CdSn5S6 in Pm
functional: rVV10
mean distance from the S site to its 3 nearest neighbours: 2.739 Å

SnSi2GeS8 in No. 3
functional: DFT-PBEsol
mean distance from the S site to its 3 nearest neighbours: 2.608 Å

Nb2MoVS8 in No. 6
functional: DFT-PBEsol
mean distance from the S site to its 3 nearest neighbours: 2.392 Å

SnWS4 in No. 10
functional: rev-vdW-DF2
mean distance from the S site to its 3 nearest neighbours: 2.539 Å

PtPdS4 in No. 14
functional: rev-vdW-DF2
mean distance from the S site to its 3 nearest neighbours: 2.263 Å

Ta2NbWS8 in No. 10
functional: DFT-PBE
mean distance from the S site to its 3 nearest neighbours: 2.444 Å

TaRuS4 in No. 14
functional: DFT-PBE
mean distance from the S site to its 3 nearest neighbours: 2.426 Å

WMoS4 in No. 9
functional: rev-vdW-DF2
mean distance from the S site to its 3 nearest neighbours: 2.413 Å

NaCrS2 (sodium thiochromite) in No. 12
functional: DFT-PBE
mean distance from the S site to its 3 nearest neighbours: 2.433 Å

TaSnPt2S8 in No. 10
functional: r²SCAN+D3(BJ)
mean distance from the S site to its 3 nearest neighbours: 2.465 Å

TiSnNbS6 in Cm
functional: PBE+D3(BJ)
mean distance from the S site to its 3 nearest neighbours: 2.494 Å

HfTi3S8 in No. 8
functional: DFT-PBEsol
mean distance from the S site to its 3 nearest neighbours: 2.432 Å

ZrGe2SiS8 in C2/m
functional: DFT (LDA)
mean distance from the S site to its 3 nearest neighbours: 2.409 Å